We ran RPBE//rev-vdW-DF2 on the reaction Cu(hfac)(vtms)* → Cu(vtms)* + hfac* on Al-terminated θ-CuAl2(001) precovered with 1.6 hfac per nm² (1.83 nm² cell, hfac: hexafluoroacetylacetonate, vtms: vinyltrimethylsilane, SiC5H12) (remark: the layer rearranges into a higher form than its reference, and a lower one may exist) and found that its apparent activation barrier, referenced to the gas-phase reactant is 1.32 eV.
When CH3OH* → CH2OH* + H* on Ru(0001) precovered with 1.3 hfac nm⁻² (1.59 nm² cell, hfac: hexafluoroacetylacetonate) is calculated with rev-vdW-DF2 (remark: this method missed its lab check on clean surfaces' barriers; any barrier to entering the layer is left out), the apparent activation barrier, referenced to the gas-phase reactant is -0.44 eV.
When the reaction NH3* → NH2* + H* on Mo(321) precovered with 7.2 Cl per nm² (1.11 nm² cell) is calculated with RPBE//rev-vdW-DF2 (remark: any barrier to entering the layer is left out), the apparent activation barrier, referenced to the gas-phase reactant is 0.58 eV.
When the loss of H from Ir(acac)(CO)2* to give Ir(CH3C(O)CC(CH3)O)(CO)2* and H* on Ir(211) precovered by NH at 7.7 per nm² (1.82 nm² cell, acac: acetylacetonate) is calculated with rev-vdW-DF2 (remark: this method missed its lab check on clean surfaces' barriers; the barrier may be far too high, as the path may not begin at the reactant's lowest pose), the apparent activation barrier, referenced to the gas-phase reactant is -1.46 eV and the ΔE_TS relative to the clean surface (gas-phase reference for both) is 1.86 eV.